Computed values

PtCu2 [I41/amd]
functional: r2SCAN+rVV10
density: 14.06 g/cm^3
formation energy with respect to competing phases: 8 meV/atom
E_coh per atom: 4.95 eV/atom
density of states at the Fermi level: 0.50 per eV per atom

tetragonal In3Pt12Ti [P4/mmm]
functional: DFT (r2SCAN)
density: 17.86 g/cm^3
formation energy with respect to competing phases: 0 meV/atom
E_coh per atom: 5.58 eV/atom
density of states at the Fermi level: 0.68 per eV per atom

YSb3Te6 [R3m]
functional: DFT (r2SCAN)
density: 5.90 g/cm^3
formation energy with respect to competing phases: 15 meV/atom
E_coh per atom: 3.04 eV/atom

triclinic In9Bi7O24 [P1], treated as non-magnetic
functional: r2SCANh
density: 8.74 g/cm^3

cubic NiMn28 [I-43m]
functional: DFT (r2SCAN)
density: 6.51 g/cm^3
formation energy with respect to competing phases: 78 meV/atom
E_coh per atom: 3.22 eV/atom
density of states at the Fermi level: 0.65 per eV per atom

orthorhombic PbAl7Cu24 [Imm2]
functional: DFT-LDA
density: 8.40 g/cm^3
formation energy with respect to competing phases: 45 meV/atom
density of states at the Fermi level: 0.30 per eV per atom

tetragonal Al2Ir3Ti [P4/mmm]
functional: DFT (r2SCAN)
density: 13.49 g/cm^3
formation energy with respect to competing phases: 32 meV/atom
E_coh per atom: 6.56 eV/atom
density of states at the Fermi level: 0.31 per eV per atom

monoclinic V2In2O7 [C2/m]
functional: r2SCAN+U
density: 5.02 g/cm^3
formation energy with respect to competing phases: 26 meV/atom

monoclinic TeSe5 [C2]
functional: r2SCAN+rVV10
density: 5.18 g/cm^3
formation energy with respect to competing phases: 1 meV/atom
E_coh per atom: 2.67 eV/atom

Ni3Cu2Al [P-3m1]
functional: DFT (r2SCAN)
density: 8.20 g/cm^3
formation energy with respect to competing phases: 48 meV/atom
E_coh per atom: 4.46 eV/atom
density of states at the Fermi level: 0.59 per eV per atom

cubic Co2Nb3Si [Fd-3m]
functional: DFT (r2SCAN)
density: 8.16 g/cm^3
formation energy with respect to competing phases: 64 meV/atom
E_coh per atom: 5.91 eV/atom
density of states at the Fermi level: 0.75 per eV per atom

Cs7NaPd4I24 [Cm]
functional: HSEsol
density: 5.09 g/cm^3
formation energy with respect to competing phases: 16 meV/atom